compound & symmetry & system & method & remark & result \\
\hline
α-quartz SiO2(0001) with 9.7 F per nm² & - & O atom (bonded to H and C, and to Si of the surface; donating an H bond to F) of intact adsorbed MeOH, adsorbed at a surface density of 0.70 × 10¹⁴ per cm² & HSE06 ΔSCF on r2SCAN+rVV10 geometries & not checked against measurements & core-level O 1s binding-energy shift (relative to O bonded to H and C in gaseous MeOH) 1.17 eV \\
Al4Sb3As & P-43m & Be on Al's site, an ordered alloy, with the pure elements as reservoirs & r2SCAN+rVV10 with HSE06 band edges & not checked against measurements & formation energy with Fermi level in mid gap 0.79 eV; most stable charge with Fermi level in mid gap -1 e \\